Relaxed structures from a DFT study of interstitial Cu at the threading screw (c-type) dislocation in ZnO (P63mc)

They can include metastable forms and reference structures, such as a clean host or a free molecule. Learned potentials proposed many of the starting structures, and made any amorphous part.

The defect in the dipole's cell (CuO336Zn336, charge +2, net moment 1 μB), relaxed in r2SCAN:
673
Lattice="17.7143 -19.567 2.6031 20.9673 19.567 -2.603 0 0 10.4225" pbc="T T T"
O 27.649 12.113 -1.503
O 18.049 12.107 -1.409
O 16.471 14.88 -1.417
O 21.233 12.13 -1.281
O 24.445 12.134 -1.312
O 19.623 14.965 -1.187
Zn 14.75 10.243 -1.061
O 22.843 14.954 -1.132
Zn 16.385 7.482 -0.856
Zn 27.702 10.243 -0.915
Zn 16.388 12.982 -0.867
O 21.216 17.769 -0.886
Zn 26.061 7.471 -0.751
Zn 18.001 10.235 -0.798
Zn 19.598 7.441 -0.664
Zn 21.221 10.253 -0.683
Zn 24.455 10.26 -0.719
Zn 26.093 13.043 -0.723
Zn 19.611 13.058 -0.667
Zn 17.973 4.654 -0.573
Zn 22.832 7.458 -0.625
Zn 22.846 13.051 -0.616
Zn 17.988 15.858 -0.582
Zn 21.206 4.664 -0.452
Zn 24.444 4.672 -0.475
Zn 21.233 15.844 -0.441
O 32.319 1.818 -0.213
Zn 19.593 1.883 -0.213
Zn 22.809 1.886 -0.167
Zn 26.034 1.891 -0.235
O 5.139 4.657 -0.14
Zn 21.176 -0.901 0.132
Zn 1.9 0.9 0.054
Zn 5.13 0.89 0.061
Zn 37.346 0.887 0.092
O 9.771 2.131 0.149
O 8.31 4.779 0.064
Zn 14.586 -0.889 0.178
Zn 24.41 -0.892 0.227
Zn 8.32 0.846 0.163
Zn 34.055 0.882 0.151
O 34.004 4.604 0.19
O 29.15 -2.069 0.374
O 9.994 7.466 0.414
Zn 16.332 -3.667 0.515
Zn 27.614 -0.841 0.468
Zn 6.738 3.664 0.472
O 11.65 4.652 0.591
O 11.594 10.269 0.582
Zn 26.006 -3.678 0.652
Zn 11.538 1.532 0.734
O 30.786 4.578 0.729
O 30.924 -4.608 0.774
Zn 13.122 -3.595 0.844
Zn 8.283 6.576 0.845
O 13.213 7.471 0.784
Zn 32.48 3.57 0.907
Zn 9.831 3.922 0.906
O 29.245 7.416 0.937
O 14.806 10.275 0.919
Zn 27.59 -6.58 0.999
O 8.277 -4.624 1.067
O 32.685 -1.958 1.142
Zn 30.814 -1.706 1.145
O 13.443 1.995 1.067
O 14.828 4.696 1.135
O 16.42 7.469 1.122
O 27.635 10.227 1.064
O 16.408 13.084 1.107
Zn 11.562 -6.504 1.227
Zn 29.106 -3.912 1.155
O 9.952 -1.725 1.177
Zn 11.538 6.524 1.212
O 26.018 7.438 1.224
O 18.018 10.271 1.178
O 27.62 4.613 1.253
O 19.605 7.435 1.314
O 21.215 10.269 1.295
O 24.423 10.271 1.259
O 19.616 13.101 1.312
O 26.041 13.083 1.259
Zn 9.952 -9.326 1.374
Zn 30.853 -6.53 1.362
O 5.101 -4.62 1.378
O 17.983 4.609 1.406
Zn 30.924 6.472 1.355
O 22.816 7.444 1.354
Zn 13.135 9.332 1.391
O 22.824 13.088 1.362
O 18.007 15.926 1.397
Zn 9.97 -3.699 1.486
O 6.713 -1.816 1.549
O 29.199 1.754 1.544
O 21.2 4.618 1.528
O 24.425 4.62 1.506
Zn 29.305 9.303 1.54
O 21.223 15.898 1.536
Zn 8.35 -6.515 1.598
O 35.677 -1.755 1.635
Zn 13.14 3.821 1.647
Zn 14.741 12.126 1.556
Zn 32.524 -3.866 1.719
O 3.497 -1.81 1.702
O 16.339 1.766 1.667
Zn 14.748 6.582 1.653
Zn 16.364 9.342 1.703
Zn 27.666 12.076 1.736
O 19.57 1.807 1.768
O 22.799 1.816 1.814
O 25.998 1.821 1.756
Zn 29.314 3.796 1.787
Zn 27.678 6.543 1.756
Zn 26.055 9.323 1.81
Zn 17.989 12.123 1.825
Zn 16.374 14.913 1.808
Zn 17.961 6.516 1.907
Zn 19.594 9.317 1.889
Zn 22.826 9.331 1.931
Zn 24.451 12.129 1.92
Zn 6.761 -3.744 1.979
O 1.885 0.981 2.033
O 5.146 0.982 2.047
Zn 16.321 3.717 1.996
Zn 21.2 6.528 2.026
Zn 24.436 6.538 1.99
Zn 21.212 12.126 1.95
Zn 19.595 14.926 2.045
Zn 3.512 -3.733 2.14
O 17.918 -0.997 2.091
O 21.196 -0.979 2.115
O 37.293 0.995 2.066
Zn 22.839 14.914 2.099
O 14.556 -1.053 2.21
O 24.472 -0.974 2.213
Zn 8.267 -0.93 2.247
Zn 11.067 -0.659 2.231
O 8.363 1.007 2.162
O 33.909 1.096 2.172
Zn 19.562 3.734 2.197
Zn 22.806 3.745 2.242
Zn 26.061 3.768 2.152
Zn 34.026 -0.907 2.273
Zn 14.611 0.956 2.285
Zn 21.224 17.694 2.348
O 19.599 -14.909 2.4
O 19.57 -3.755 2.379
O 22.827 -3.746 2.434
Zn 5.129 -0.959 2.405
Zn 1.888 -0.95 2.445
Zn 37.316 -0.946 2.437
O 16.329 -14.911 2.483
O 16.314 -3.761 2.493
O 27.745 -0.989 2.467
Zn 30.302 0.582 2.502
Zn 17.935 0.941 2.466
Zn 21.165 0.95 2.529
O 6.76 3.756 2.462
O 17.968 -12.132 2.602
O 21.218 -12.116 2.579
O 19.589 -9.326 2.626
O 17.96 -6.536 2.603
O 21.203 -6.525 2.566
O 26.078 -3.737 2.638
Zn 27.473 0.939 2.564
Zn 24.376 0.963 2.574
O 24.433 -12.072 2.709
O 16.346 -9.352 2.736
O 22.824 -9.301 2.673
O 24.455 -6.521 2.694
O 11.544 1.105 2.669
O 14.709 -12.14 2.793
O 14.718 -6.588 2.799
O 13.074 -3.811 2.83
Zn 16.28 -1.815 2.848
Zn 19.548 -1.834 2.817
Zn 3.519 1.829 2.764
Zn 35.691 1.837 2.828
O 8.35 6.568 2.82
O 26.076 -9.319 2.875
Zn 22.798 -1.83 2.875
Zn 6.731 1.825 2.882
O 9.954 3.847 2.858
O 32.44 3.8 2.894
Zn 17.99 -15.874 2.967
Zn 21.222 -15.885 2.957
O 13.093 -9.343 3
O 27.681 -6.529 2.976
O 30.896 -1.126 3.026
Zn 14.764 -15.884 3.133
O 11.461 -12.152 3.117
Zn 17.96 -4.63 3.12
Zn 21.18 -4.628 3.086
O 29.273 -3.759 3.119
Zn 26.03 -1.826 3.067
Zn 5.112 4.632 3.081
Zn 19.606 -13.081 3.154
Zn 22.819 -13.083 3.208
Zn 19.588 -7.447 3.225
O 11.487 -6.526 3.206
Zn 24.401 -4.629 3.213
Zn 9.825 1.915 3.186
O 11.599 6.497 3.194
Zn 16.381 -13.082 3.258
Zn 17.995 -10.276 3.281
Zn 21.204 -10.263 3.253
Zn 16.386 -7.471 3.335
Zn 22.798 -7.431 3.273
O 30.918 -6.487 3.341
Zn 14.767 -4.687 3.304
O 30.847 6.479 3.338
Zn 24.401 -10.233 3.387
O 9.882 -9.335 3.352
Zn 13.192 -1.948 3.393
Zn 8.259 4.679 3.371
Zn 34.157 4.68 3.355
O 13.198 9.296 3.37
Zn 13.148 -13.094 3.51
Zn 14.768 -10.272 3.464
Zn 26.003 -7.457 3.477
O 9.767 -3.85 3.454
Zn 32.606 1.953 3.453
O 29.246 9.295 3.52
O 14.807 12.109 3.535
Zn 13.162 -7.467 3.629
O 8.251 -6.562 3.577
Zn 27.559 -4.669 3.554
Zn 29.172 -1.884 3.605
O 13.136 3.576 3.615
O 14.783 6.455 3.627
Zn 9.923 7.443 3.633
Zn 27.638 -10.244 3.651
O 32.518 -3.65 3.678
O 29.101 3.871 3.72
O 27.595 6.564 3.731
O 16.405 9.285 3.68
O 27.632 12.098 3.714
Zn 11.552 -10.284 3.783
Zn 29.24 -7.44 3.793
Zn 11.543 -4.636 3.798
Zn 11.475 4.638 3.844
O 26.016 9.329 3.786
Zn 11.53 10.246 3.817
O 18.034 12.1 3.8
O 16.459 14.903 3.78
O 11.348 -1.385 3.947
Zn 30.924 4.617 3.945
O 17.996 6.461 3.885
O 19.622 9.285 3.866
O 22.825 9.305 3.909
O 21.23 12.124 3.929
O 24.439 12.144 3.898
Zn 9.949 -7.469 3.996
Zn 30.832 -4.651 3.993
O 6.684 -3.653 3.968
O 16.366 3.64 3.974
O 21.213 6.478 4.003
O 24.416 6.484 3.969
Zn 13.117 7.435 4.034
O 19.628 14.945 4.026
O 3.472 -3.676 4.119
O 30.72 1.513 4.065
O 26.017 3.665 4.139
Zn 29.313 7.444 4.15
O 22.848 14.954 4.079
O 8.192 -0.794 4.228
O 19.585 3.673 4.174
O 22.805 3.675 4.22
Zn 14.745 10.231 4.153
Zn 8.275 -4.771 4.35
Zn 9.562 -2.153 4.321
O 34.068 -0.794 4.269
O 14.598 0.836 4.282
Zn 12.743 1.72 4.343
Zn 14.677 4.602 4.325
Zn 27.689 10.229 4.304
Zn 16.376 13.006 4.325
O 21.236 17.755 4.328
Zn 32.376 -1.816 4.387
O 1.867 -0.888 4.423
O 5.073 -0.878 4.384
O 37.316 -0.878 4.413
O 17.926 0.886 4.441
Zn 16.341 7.426 4.351
Zn 17.979 10.223 4.406
O 27.534 0.842 4.528
O 21.178 0.893 4.506
Zn 27.572 4.811 4.54
Zn 19.574 7.434 4.544
Zn 26.023 7.503 4.468
Zn 21.207 10.247 4.529
Zn 24.437 10.274 4.495
Zn 19.602 13.039 4.545
Zn 26.087 13.054 4.49
Zn 5.109 -4.656 4.604
O 24.398 0.888 4.551
Zn 28.899 2.191 4.608
Zn 17.923 4.636 4.641
Zn 22.81 7.461 4.588
Zn 22.838 13.053 4.597
Zn 17.989 15.824 4.641
O 3.563 1.882 4.743
Zn 24.407 4.675 4.732
O 16.344 -1.88 4.836
O 19.591 -1.875 4.797
Zn 35.667 -1.862 4.836
Zn 16.223 1.85 4.794
O 35.792 1.923 4.802
Zn 21.176 4.66 4.758
Zn 21.233 15.833 4.77
O 17.97 -15.803 4.945
O 21.225 -15.814 4.936
Zn 3.487 -1.88 4.941
Zn 6.689 -1.874 4.872
O 22.856 -1.873 4.855
O 6.851 1.865 4.865
Zn 19.529 1.876 4.991
O 14.718 -15.789 5.104
O 19.603 -13.033 5.131
O 17.961 -4.65 5.098
O 21.216 -4.646 5.066
O 26.159 -1.858 5.051
O 10.187 1.881 5.117
Zn 22.767 1.889 5.056
Zn 25.96 1.92 5.076
O 5.176 4.649 5.064
O 16.352 -13.03 5.235
O 22.841 -13.026 5.188
O 21.22 -10.233 5.231
O 19.595 -7.441 5.203
O 24.482 -4.638 5.195
O 17.987 -10.255 5.257
O 16.378 -7.488 5.311
O 22.841 -7.427 5.251
O 14.785 -4.78 5.283
Zn 17.965 -0.892 5.314
Zn 21.201 -0.9 5.342
Zn 1.941 0.903 5.259
Zn 5.186 0.891 5.275
Zn 37.41 0.904 5.275
O 8.428 4.652 5.34
O 34.177 4.807 5.335
Zn 17.989 -17.726 5.368
O 14.73 -10.234 5.441
O 24.452 -10.219 5.362
O 13.321 -2.135 5.369
Zn 24.45 -0.893 5.427
Zn 14.768 -0.847 5.391
Zn 8.526 0.882 5.364
Zn 34.277 0.864 5.39
O 32.812 2.172 5.427
O 13.11 -12.996 5.482
O 26.081 -7.441 5.453
O 27.719 -4.637 5.523
Zn 19.61 -14.937 5.632
O 27.697 -10.245 5.629
O 13.096 -7.468 5.611
Zn 19.584 -3.679 5.612
O 29.512 -1.781 5.609
O 10.01 7.451 5.612
Zn 16.39 -14.934 5.731
Zn 16.353 -3.666 5.704
Zn 22.814 -3.683 5.664
Zn 27.721 -0.843 5.659
Zn 6.763 3.66 5.703
Zn 18.005 -12.132 5.836
Zn 21.212 -12.117 5.811
O 11.49 -10.272 5.764
O 29.317 -7.449 5.772
Zn 17.987 -6.482 5.828
Zn 21.2 -6.482 5.801
O 11.442 -4.655 5.795
O 11.643 4.647 5.816
O 11.594 10.253 5.795
Zn 19.601 -9.301 5.858
Zn 22.807 -9.288 5.91
Zn 24.423 -6.483 5.927
Zn 26.033 -3.666 5.89
Zn 11.551 -1.548 5.943
O 30.807 4.636 5.944
Zn 14.791 -12.11 6.009
Zn 24.401 -12.098 5.956
Zn 16.403 -9.334 5.969
O 9.875 -7.473 5.978
O 30.939 -4.654 5.967
Zn 31.035 1.567 5.967
Zn 9.973 3.58 6.049
Zn 8.34 6.488 6.038
O 13.202 7.446 6.009
Zn 26.03 -9.311 6.106
Zn 14.806 -6.583 6.051
Zn 13.259 -3.928 6.122
O 29.234 7.457 6.135
O 14.804 10.253 6.13
Zn 13.163 -9.331 6.229
Zn 27.64 -6.511 6.199
Zn 32.652 4.004 6.162
O 8.258 -4.701 6.324
Zn 29.255 -3.687 6.283
O 9.647 -2.001 6.265
O 14.808 4.612 6.297
O 16.405 7.438 6.327
O 27.644 10.276 6.284
O 16.436 13.018 6.302
Zn 11.564 -12.135 6.359
Zn 11.551 -6.529 6.409
O 32.558 -1.852 6.399
O 13.131 1.711 6.412
Zn 11.524 6.492 6.449
O 26.015 7.468 6.446
O 18.023 10.238 6.383
O 27.615 4.677 6.513
O 19.61 7.427 6.522
O 21.221 10.267 6.508
O 24.426 10.284 6.473
O 19.624 13.091 6.524
O 26.054 13.103 6.47
Zn 9.954 -9.335 6.581
Zn 30.848 -6.531 6.598
O 5.102 -4.61 6.584
O 29.16 1.926 6.56
O 17.985 4.614 6.623
Zn 30.911 6.537 6.56
O 22.821 7.444 6.567
Zn 13.135 9.311 6.601
O 22.833 13.093 6.575
O 18.015 15.915 6.628
Zn 13.115 3.686 6.713
O 21.212 4.616 6.738
O 24.434 4.616 6.712
O 21.236 15.897 6.749
Zn 8.338 -6.586 6.846
Zn 9.944 -3.83 6.845
Zn 32.487 -3.792 6.825
O 6.746 -1.771 6.845
O 35.714 -1.814 6.821
O 16.372 1.811 6.791
Zn 14.736 6.504 6.825
Zn 29.309 9.338 6.753
Zn 14.748 12.106 6.756
O 3.512 -1.807 6.922
Zn 30.866 -1.081 6.921
Zn 16.361 9.313 6.904
O 19.586 1.812 6.972
O 22.831 1.813 7.034
O 26.089 1.793 7.045
Zn 29.303 3.827 6.993
Zn 27.681 6.6 6.991
Zn 26.066 9.359 7.026
Zn 18.013 12.081 7.035
Zn 16.431 14.818 7.025
Zn 17.962 6.52 7.116
Zn 19.605 9.306 7.1
Zn 22.835 9.332 7.142
Zn 24.467 12.144 7.132
Zn 6.762 -3.721 7.179
O 1.951 0.976 7.24
Zn 16.322 3.739 7.219
Zn 21.206 6.525 7.236
Zn 24.443 6.537 7.199
Zn 21.226 12.124 7.162
O 18.034 -17.669 7.345
O 17.948 -0.983 7.301
O 21.21 -0.974 7.323
O 5.199 0.992 7.258
O 37.433 0.977 7.256
Zn 19.615 14.916 7.255
Zn 22.858 14.921 7.31
Zn 3.515 -3.732 7.359
O 14.725 -1.017 7.392
O 24.469 -0.978 7.407
O 8.554 1.049 7.396
O 34.363 0.959 7.357
Zn 19.57 3.737 7.401
Zn 26.068 3.756 7.362
Zn 8.467 -0.958 7.47
Zn 34.068 -0.97 7.456
Zn 12.027 0.628 7.456
Zn 14.819 0.92 7.48
Zn 22.817 3.743 7.458
O 19.63 -14.907 7.612
O 19.586 -3.746 7.592
O 22.834 -3.746 7.643
Zn 37.325 -0.957 7.627
Zn 5.142 -0.945 7.632
O 31.446 0.741 7.616
Zn 21.245 17.697 7.553
O 16.377 -14.895 7.709
O 16.334 -3.758 7.695
Zn 1.898 -0.951 7.658
O 27.759 -0.987 7.655
Zn 17.95 0.957 7.661
Zn 21.185 0.955 7.735
Zn 27.782 1.008 7.705
O 6.782 3.756 7.682
O 17.995 -12.121 7.814
O 21.242 -12.121 7.79
O 19.605 -9.325 7.837
O 17.976 -6.532 7.809
O 21.215 -6.529 7.778
Zn 24.433 0.958 7.775
O 24.477 -12.121 7.931
O 16.374 -9.325 7.946
O 22.843 -9.318 7.887
O 24.457 -6.524 7.905
O 26.076 -3.728 7.866
O 11.539 -1.132 7.891
O 14.771 -12.062 7.988
O 14.741 -6.571 8.027
Zn 19.57 -1.826 8.034
Zn 3.573 1.837 7.973
Zn 6.827 1.809 8.03
O 10.021 3.798 8.037
O 8.367 6.575 8.012
O 26.08 -9.335 8.082
O 13.135 -3.856 8.073
Zn 16.357 -1.827 8.122
Zn 22.807 -1.829 8.086
Zn 35.928 1.843 8.122
Zn 32.942 1.976 8.143
O 32.506 3.835 8.131
Zn 18.022 -15.875 8.182
Zn 21.25 -15.885 8.165
O 13.103 -9.32 8.21
O 27.681 -6.557 8.173
Zn 14.794 -15.878 8.326
O 11.481 -12.116 8.346
Zn 17.98 -4.629 8.321
Zn 21.192 -4.631 8.297
O 29.29 -3.784 8.263
Zn 26.032 -1.798 8.254
Zn 5.136 4.625 8.304
Zn 19.624 -13.081 8.365
Zn 22.837 -13.095 8.424
Zn 19.599 -7.448 8.436
O 11.486 -6.503 8.391
Zn 24.405 -4.631 8.428
Zn 13.264 -1.927 8.419
O 11.599 6.512 8.43
Zn 16.401 -13.065 8.46
Zn 18.01 -10.27 8.496
Zn 21.216 -10.269 8.465
Zn 22.807 -7.444 8.483
Zn 8.326 4.673 8.507
O 30.841 6.451 8.543
Zn 24.419 -10.27 8.591
O 9.883 -9.299 8.563
Zn 16.411 -7.457 8.563
O 30.909 -6.508 8.578
Zn 14.83 -4.685 8.59
Zn 9.91 1.936 8.599
Zn 34.229 4.686 8.647
O 13.201 9.317 8.581
Zn 13.222 -12.956 8.747
Zn 14.793 -10.216 8.683
Zn 26.004 -7.471 8.678
Zn 27.583 -4.688 8.706
O 13.323 3.836 8.682
O 29.251 9.283 8.731
O 14.814 12.122 8.739
Zn 13.164 -7.444 8.83
O 8.3 -6.464 8.821
O 32.581 -3.829 8.81
O 9.945 -3.591 8.813
Zn 29.049 -1.945 8.816
O 14.836 6.548 8.806
Zn 27.638 -10.266 8.86
Zn 9.921 7.444 8.854
O 16.422 9.325 8.884
Zn 11.555 -10.242 8.997
Zn 29.231 -7.458 9.009
Zn 11.609 -4.645 9.049
O 30.92 -1.301 8.97
O 29.235 3.624 8.986
Zn 11.547 4.623 9.018
O 27.642 6.497 8.964
O 26.038 9.309 9.001
Zn 11.527 10.245 9.026
O 18.015 6.477 9.097
O 19.634 9.289 9.078
O 22.835 9.304 9.12
Zn 9.967 -7.438 9.229
Zn 30.826 -4.652 9.193
O 6.717 -3.645 9.157
O 11.748 1.362 9.169
O 16.406 3.645 9.208
Zn 30.976 4.603 9.169
O 21.23 6.48 9.214
O 24.435 6.479 9.176
Zn 13.136 7.451 9.224
O 3.496 -3.673 9.337
O 26.046 3.665 9.341
O 19.618 3.675 9.381
O 22.833 3.678 9.435
Zn 29.331 7.44 9.382
Zn 6.738 -7.426 9.546
Zn 8.399 -4.611 9.518
Zn 10.312 -1.73 9.532
O 8.475 -0.836 9.469
O 34.134 -0.822 9.466
Cu 31.338 0.417 9.478
O 14.907 0.784 9.461
Zn 13.531 2.138 9.547
Zn 32.693 -2.1 9.591
O 1.895 -0.89 9.638
O 5.153 -0.887 9.609
O 37.338 -0.873 9.613
O 18.019 0.874 9.64
Zn 14.81 4.76 9.584
O 27.685 0.843 9.731
O 21.219 0.888 9.713
Zn 27.674 4.706 9.703
Zn 5.152 -4.634 9.818
O 24.435 0.876 9.755
Zn 6.85 -1.853 9.975
O 19.56 -1.875 10.015
O 3.513 1.882 9.954
O 6.753 1.881 10.017
O 21.245 -15.807 10.145
Zn 3.538 -1.871 10.143
O 16.263 -1.869 10.106
O 22.828 -1.876 10.069
Zn 35.716 -1.862 10.069
Zn 16.398 1.869 10.118
O 35.662 1.88 10.097
Zn 29.132 2.056 10.053
O 17.998 -15.804 10.164
O 26.091 -1.862 10.244
O 14.744 -15.804 10.321
O 19.603 -13.023 10.344
O 17.928 -4.646 10.303
O 21.192 -4.648 10.276
O 12.936 -1.89 10.35
O 16.354 -13.017 10.442
O 22.841 -13.034 10.401
O 21.209 -10.233 10.443
O 19.574 -7.436 10.415
O 24.446 -4.65 10.408
O 17.968 -10.236 10.473
O 16.333 -7.444 10.538
O 22.822 -7.433 10.46
Zn 17.922 -0.895 10.53
Zn 18.08 -17.725 10.594
O 24.438 -10.234 10.567
O 14.673 -4.661 10.559
O 13.127 -13.01 10.723
O 14.723 -10.227 10.661
O 26.042 -7.479 10.656
O 27.625 -4.742 10.687
Zn 19.635 -14.926 10.843
O 27.693 -10.244 10.841
O 13.077 -7.46 10.809
Zn 19.561 -3.682 10.823
Zn 16.418 -14.917 10.923
Zn 22.79 -3.686 10.877
Zn 18.006 -12.117 11.046
Zn 21.217 -12.117 11.023
O 11.485 -10.273 10.975
O 29.306 -7.445 10.992
Zn 17.971 -6.475 11.048
Zn 21.186 -6.483 11.011
O 11.45 -4.657 11.021
Zn 19.594 -9.297 11.07
Zn 22.802 -9.294 11.117
Zn 24.405 -6.492 11.136
Zn 14.806 -12.095 11.241
Zn 24.412 -12.115 11.154
Zn 16.386 -9.3 11.184
O 9.884 -7.461 11.205
Zn 14.747 -6.501 11.248
Zn 26.012 -9.34 11.319
Zn 13.155 -9.315 11.444
Zn 11.557 -12.137 11.561
O 17.972 -17.681 12.573
